Calculations on V2RhPt [P4/mmm] with GGA-PBEsol yield a mean atomic volume of 13.5 Å3/atom.
With GGA-PBEsol, we obtain for Y6Sb3Te2Se [C2/m] a B0 of 70 GPa.
With r2SCAN meta-GGA, we obtain for AlBN2 [P3m1] (under 10 GPa pressure) a lattice parameter a of 2.820 Å, a unit-cell parameter c of 4.604 Å, a crystallographic density Dx of 3.447 g/cm³, a mean nearest-neighbour distance of 1.625 Å, a shortest N–neighbor distance in the first coordination shell of 1.507 Å and a maximum first-shell N–neighbour separation r_max of 1.861 Å.
With HISS, we obtain for YGa2AlN4 [Pmm2] a computed energy gap of 3.60 eV.
With GGA-PBEsol, we obtain for Zr2VC3 [I4/mmm] a ΔEf of -0.63 eV atom⁻¹.
Calculations on ZrNbV2Ge2 [P4mm] with GGA-PBEsol yield a ΔEf of -0.62 eV atom⁻¹.
Calculations on TaWMo2S8 [P3m1] (+1.5% (0001) biaxial strain) with r2SCAN+D3(BJ) yield a lowest optical-branch frequency at the BZ center (negative for an imaginary mode) of 17.70 1/cm.
Calculations on TaRu2Cu [Fm-3m] with r2SCAN meta-GGA yield a crystallographic density Dx of 13.10 g/cm³, a mean nearest-neighbour distance of 2.640 Å, a lattice parameter a of 6.096 Å and a mean bond length between the Cu site and its 8 nearest neighbours of 2.640 Å.
With M06-HF, we obtain for GaSiCN [P3m1] (at the lattice parameters of AlSiCN) a computed energy gap of 9.45 eV.
With r2SCAN+SOC, we obtain for Ta3VSn4 [Amm2] a density of states within about 0.4 eV of the Fermi energy of 0.677 states/eV per atom.
Calculations on Sn2Se [Cmcm] (under 2 GPa pressure) with r2SCAN+rVV10 yield a lattice parameter a of 4.660 Å, a unit-cell parameter b of 18.51 Å, a unit-cell parameter c of 4.228 Å, a crystallographic density Dx of 5.763 g/cm³, a mean nearest-neighbour distance of 2.641 Å and a mean bond length between the Sn site and its 4 nearest neighbours of 2.732 Å.
Calculations on GeSnS3Te [P3m1] (-1.5% biaxial strain in the (0001) plane, other dimensions held) with rVV10 yield a density of states within about 0.2 eV of the Fermi energy of 0.530 states/eV per atom, a total energy per atom referenced to zero strain of 3.731 meV/atom and a mean biaxial stress (tension positive) of -1.671 GPa.